DFT results

[RPBE] diffusion of the interstitial F along the coincidence interface of Si-terminated NiSi2(111) with Ti-terminated TiN(111), 7:12 surface unit cells, twist angle 10.9°, in-plane strain in TiN of -2.8% and -2.8% (remark: the same calculation in r2SCAN missed its lab check; an idealized interface): segregation energy from the same defect in bulk NiSi2 (negative if bound) = -2.26 eV
[r²SCAN] diffusion of the Ni vacancy along the coincidence interface of Si-terminated NiSi2(111) with O-terminated α-quartz SiO2(0001), 7:4 surface unit cells, twist angle 19.1°, in-plane strain in SiO2 of 2.4% and 2.4% (remark: this method missed its lab check; an idealized interface; may depend on the cell's width): segregation energy from the same defect in bulk NiSi2 (negative if bound) = -1.84 eV
[RPBE] diffusion of the Ni vacancy along the Σ5 (310)[001] symmetric tilt grain boundary in fluorite NiSi2 (remark: not checked against measurements): segregation energy from the same defect in bulk NiSi2 (negative if bound) = -0.85 eV